Simulation summary

Crystal, Space group, Case, Functional, Remark, Result
SrSc2O2, I4/mmm, -, DFT-r2SCAN, the magnetic order is undecided, net magnetization 0.08 μB per atom
Co₂Sb₂O₅, P4₁2₁2, -, r²SCAN+U+rVV10, -, density ρ 6.15 g/cc; formation energy with respect to competing phases 76 meV/atom
ZrV2O5, P21/c, -, DFT-HSE06, -, V/N 10.7 A^3/atom
Ti₇CrC₈, Fm3̄m, -, DFT-r2SCAN, -, enthalpy of formation -0.83 eV/atom
MnWO₃(SeO₄), C2/m, -, r²SCAN+U+rVV10, -, enthalpy of formation -1.53 eV/atom
AgFeSiO4, I-4, -, r²SCAN+U, -, density ρ 4.30 g/cc; formation energy with respect to competing phases 87 meV/atom
Cr₃CAs, Cmcm, "double counting: fixed, bands: r2scan, kelvin: 600", r²SCAN+DMFT at 600 K with a fixed double counting, -, "magnetic-ion character at the poorer band edge in DMFT, set to 0 if gapless or if a wide band determines the gap 0.00 %"
Cs₇(CN)I₆, R3, -, DFT-HSE06, -, calculated minimum direct band gap 5.13 eV
CuAs₂O₆, C2/m, "double counting: following, bands: r2scan, kelvin: 600", "r²SCAN+DMFT at 600 K with no U on the anions, paramagnetic", -, largest long-lived local moment along one axis in paramagnetic DMFT 0.85 μB; highest DMFT-calculated instantaneous local moment along the quantization axis 0.93 μB
La₂ScNiPt₂C₄, P4/mmm, -, DFT-r2SCAN, -, density ρ 8.06 g/cc; formation energy with respect to competing phases 395 meV/atom; atomization energy per atom 6.11 eV/atom; Fermi-level density of states 0.65 per eV per atom
Ba₂PaVO₆, Fm3̄m, -, DFT-HSE06, -, calculated energy band gap 2.64 eV
ThFe₂SiC, Cmcm, "double counting: fixed, bands: pbesol, kelvin: 600", PBEsol+DMFT at 600 K with a fixed double counting, -, "magnetic-ion character at the poorer band edge in DMFT, set to 0 if gapless or if a wide band determines the gap 0.00 %"
NbMo2N3, Pmn21, compare: mixture, DFT (LDA), -, volume V calculated within the local density approximation (LDA) 9.95 A^3/atom; energy of formation ΔEf (DFT-LDA) -1.031 eV/atom
V₁₂Ni₃Ga₄N₄S, R3, -, DFT-r2SCAN, -, net magnetization 0.00 μB per atom
Y₂BiCl, P6₃/mmc, -, DFT-r2SCAN, -, incompressibility 55 GPa
VCoAl₂, P4/mmm, (103) surface plane, DFT-r2SCAN, -, workfunction 4.45 eV
AlCr2TiN4, P3m1, -, DFT-r2SCAN, the magnetic order is undecided, net magnetization 0.00 μB per atom
LiZrON, Cmcm, -, AFQMC on cohesion (against r²SCAN+rVV10), -, auxiliary-field quantum Monte Carlo correction to the cohesive energy 0.01 eV/atom
Y₂Mn₂O₅, Pnnm, -, DFT-HSE06, -, V/N 13.6 A^3/atom
Mg₃NiSb, R3m, -, r²SCAN+rVV10, the magnetic order is undecided, net magnetization 0.03 μB per atom
ScCrF₅, P4/nmm, -, r²SCAN+U, -, V/N 15.7 A^3/atom
W4CrFePtCu, P21/m, -, DFT-r2SCAN, -, V/N 14.7 A^3/atom
Fe₃Ge₂, R3̄m, -, DFT-r2SCAN, -, enthalpy of formation -0.04 eV/atom
CaCuMgVSe₄, Pnma, -, DFT-r2SCAN, -, density ρ 4.93 g/cc; formation energy with respect to competing phases 129 meV/atom; atomization energy per atom 4.00 eV/atom; Fermi-level density of states 0.16 per eV per atom
AgMo₃O₆(PO₄)₂, P2₁/m, -, the RPA on the spins' coupling (on r²SCAN+U's orbitals), too small to rank the orders, E_AFM − EFM (RPA) -1 meV per magnetic atom
Fe₅Ir₇, Cmmm, -, DFT-r2SCAN, -, density ρ 16.78 g/cc; formation energy with respect to competing phases 112 meV/atom; atomization energy per atom 6.16 eV/atom; Fermi-level density of states 0.71 per eV per atom
K₂RuO₂, P4̄2m, -, DFT-r2SCAN, -, shear modulus G 10 GPa; elastic modulus 25 GPa
GaGe₁₄Bi, F4̄3m, (111) surface plane, DFT-r2SCAN, -, γ_surf 0.96 J m-2
NiMnTi2N4, P4/mmm, -, DFT-r2SCAN, -, enthalpy of formation -1.11 eV/atom
CsMoO₃F, I4̄2m, (211) surface plane, r²SCAN+rVV10, -, γ_surf 0.48 J m-2
CeTiGe₂, Cmcm, -, DFT-r2SCAN, -, enthalpy of formation -0.64 eV/atom
Ce₃EuErN₅, P2₁/m, -, DFT-r2SCAN, -, V/N 15.9 A^3/atom